Calculated properties

Within LAK on r²SCAN geometries, an H atom (of a hydroxyl; nearest O at 1.002 and 1.51 Å; its O has In at 2.13 Å (which has 6 O), Zn at 2.29 Å (5 O), In at 2.35 Å (6 O)) at interstitial H (charge -1; as a hydroxyl; nearest metals Ga at 2.4 Å, Zn at 2.6 Å, Ga at 2.6 Å, In at 2.7 Å and In at 2.9 Å) in amorphous InGaZnO4 generated with a cooling rate of 3 K/ps (remark: such values missed their lab check, which had only other elements; a learned potential made the glass; metals trap two of the electrons, and in HSE06 such forms are almost never as stable as charge +1; includes a lasting rearrangement of the glass) is found to have a C_Q(²H) of 0.175 MHz and an EFG tensor asymmetry of 0.05.